We ran r2SCAN ΔSCF on r2SCAN+rVV10 geometries on a surface O atom (bonded to Si, and to Al of the adsorbate; 2.1 Å below the adsorbate-free surface's top heavy atom) beside reacted AlMe2Cl (split into CH3AlCl (on O) and CH3 (on Si)) on amorphous SiO2 with a surface fluorine density of 4.1 nm⁻² (coverage 0.69 per nm²) (remark: its lab check passed, but had no case like this; one small patch, and a learned potential made the glass; the surface is metastable, as it has a lower form; other products may be lower) and found that its core-level O 1s binding energy (from the vacuum level of the adsorbate-free surface, calibrated to one measured line) is 537.37 eV, its core-level O 1s binding-energy shift (relative to the substrate's own line) is -1.43 eV, its initial-state part of the O 1s shift (relative to the substrate's own line) is -1.18 eV and its final-state (screening) part of the O 1s shift (relative to the substrate's own line) is -0.25 eV.